Simulation summary

- GaAsO4 (Cmmm): LDA mean electron mass 0.21 electron masses
- MgLaCuP2 (P3m1, no. 156), -1.6% equibiaxial strain in (11-20): LDA energy relative to the unstrained cell 5.641 meV/atom, mean in-plane stress, positive in tension -2.911 GPa
- Ba2SrSO6 (Fm-3m, no. 225): PBEsol static permittivity 16.4
- In3Ga (Pm-3m, no. 221): PBEsol energy of formation 0.04 eV per atom